Langmuir–Hinshelwood step Si2H6* + F* → SiH3SiH2* + HF* on the (110) surface of Mo precovered with 10.7 F per nm², 1.12 nm² cell by harmonic transition-state theory on rev-vdW-DF2 (remark: this method missed its lab check on clean surfaces' barriers; an adsorbed state may be short-lived; the layer rearranges into a higher form than its reference, and a lower one may exist; the layer has a lower arrangement that the search missed) => 300 °C reverse rate constant per site at unit coverages, log10(k/s⁻¹) -2.3